First-principles data

Formula; Symmetry; Method; Remark; Average discharge voltage to a 0.05 V cutoff vs. Li metal (RPA) [V]
orthorhombic NiFe₃P₂; Pmc2₁; the RPA on a reaction (on r²SCAN's orbitals, with some energies from r²SCAN); from its rivals; 0.71